Computed values

monoclinic HfO2 [P21/c] (+3% uniaxial strain along [001]) was studied in DFT-r2SCAN, where its longest center-to-vertex distance in the O coordination polyhedron equals 2.285 Å and its average transverse strain equals -0.713 %.